First-principles data

VASP (PBEsol) gives Ga-doped Ge with a doping level of 10^19.9 cm⁻³ and a growth temperature of 600 °C (remark: an upper limit) a log10 of the compensating charge per cm³ of 12.
VASP (PBEsol) gives WS2, doped with 10^20.5 cm⁻³ Nb, grown at 1100 °C with anion share 0.9 (remark: an upper limit) a log10 of the compensating charge per cm³ of 12.
VASP (PBEsol with hybrid band edges) predicts that tantalum-doped WSe2 with a dopant concentration of 10^17.1 cm⁻³, grown at 1100 °C and anion share 0.3 (remark: an upper limit) has a log10 of the compensating charge per cm³ of 12.
VASP (PBEsol) gives a 4H-SiC crystal grown in hydrogen (10^−1 bar, 1300 °C, anion share 1) with Al incorporated at 10^18.25 cm⁻³ and then heat-treated at 1200 °C (remark: hydrogen from H2 or its compound with the anion, whichever gives it the lower chemical potential; an upper limit) a log10 of the compensating charge per cm³ of 12.
Our DFT code (r2SCAN) gives sodium-doped SnS with a dopant concentration of 10^18.46 cm⁻³, grown at 250 °C and anion share 1 (remark: an upper limit) a log10 of the compensating charge per cm³ of 12.